First-principles data

crystal; space group; case; method; conduction-band effective mass [m₀]
InAl₂Sb₃; P3m1; at a pressure of 4.5 GPa; PBEsol+SOC; 0.32